- SiMe3(NMe2) adsorbed on GaN(10-10), with one OH on each top Ga and one H on each top N, coverage 1.01 per nm², intact: r2SCAN+rVV10 (remark: not checked against measurements) electronic adsorption energy ΔE_ads, exothermic negative -0.81 eV
- CF2 adsorbed on bare anatase TiO2(001), coverage 0.78 per nm², intact: rev-vdW-DF2//r2SCAN+rVV10 (remark: not checked against measurements; the real surface's reconstruction is left out; the surface is metastable, as it has a lower form; at best metastable, as a reacted form is lower in r2SCAN+rVV10; a bond of the surface opens) electronic adsorption energy ΔE_ads, exothermic negative -2.65 eV